borophosphosilicate glass with three B and two P to 14 Si (modelled as Si28B6P4O75), reaction P=O + H2O → P(OH)-OH of one molecule with one P=O bond, at one 1.45 Å bond picked as typical, with the attacked P bonded to O at 1.45, O at 1.56, O at 1.57 and O at 1.61 Å, and the double bond's O to 1 P | transition-state theory on r2SCAN+rVV10 (remark: not checked against measurements; the glass is a bond-switching model; may be several orders of magnitude too high; no tunnelling or back reaction) | log10 of the rate constant in s⁻¹ (once the molecule is beside the bond, 25 °C) -11.2 | log10 of the rate per bond in s⁻¹ (in equilibrium with the gas at 1 bar, 25 °C) -11.2
Ti5Si3 (P63/mcm, hexagonal), Co diffusing by the vacancy mechanism, Ti-site species + V_Ti pair, chemical-potential range cut off by elemental precipitation or spontaneous vacancies, stability against other compounds not imposed | optB86b-vdW on r2SCAN geometries (remark: the same calculation in r2SCAN missed its lab check; diffusion in real samples may be far faster) | activation energy of diffusion with equilibrium vacancies (Ti-rich) 5.29 eV | activation energy of diffusion with equilibrium vacancies (Si-rich) 4.05 eV
indium zinc oxide (amorphous, 1 In per 2 Zn), O atom (bonded to 3 In; to 3 In and 1 Zn without the defect; 3.93 Å from the defect) at an O vacancy holding one H (charge +1; as H on metal; the missing O was bonded to 4 In; nearest metals In at 1.9 Å, In at 2.2 Å, In at 2.5 Å, Zn at 2.9 Å and In at 2.9 Å) | r2SCAN (remark: not checked against measurements; a learned potential made the glass; without the cell's charged background, about 0.2 eV higher per unit of positive charge; with the core hole its sign may differ) | initial-state O 1s binding-energy shift (relative to its element's mean in the defect-free film) -0.16 eV | initial-state O 1s binding-energy shift (relative to the same atom without the defect) -0.27 eV
TiP2 (Pnma, orthorhombic), r2SCAN-relaxed structure, b < a < c | r2SCAN | mean Fermi velocity 4.08 ×10⁵ m/s